compound, case, functional, remark, F 1s core-level shift (CLS) from the line of F bound to Si in gas-phase SiF4 [eV]
hydroxylated m-HfO2(001) at a bridging OH coverage of 7.6 nm⁻², "F atom (bonded to Si, and to Hf of the surface) of intact adsorbed SiF4, adsorbate coverage of 0.95 per nm²", PBEsol ΔSCF on r2SCAN+rVV10 geometries, not checked against measurements, -3.88